Computed values

compound, symmetry, case, functional, theoretical band gap [eV]
ZnInGaSe₂Te₂, "C2, #5", -, DFT-LDA, 0.8
Pb₅CdSe₃Te₃, "P3m1, #156", -, CAM-B3LYP, 3.1
Mg₂Sn₅S₅Se₂, "R3m, #160", -, HISS, 0.0
CaRhO₆Br, "P312, #149", -2.4% (0001) biaxial strain, GGA-PBEsol, 0.5
Mo-Ir-Ni compound MoIrNi, "P2₁/m, #11", -1% (001) biaxial strain, HSE, 0.0
scandium copper germanide (ScCuGe), "P6₃/mmc, #194", -, r2SCAN-L, 0.0
calcium dioxide, "C2/c, #15", -, GW (G₀W₀@PBE), 6.1
barium molybdenum selenide (BaMoSe₄), "I4₁/a, #88", -, r²SCAN, 0.8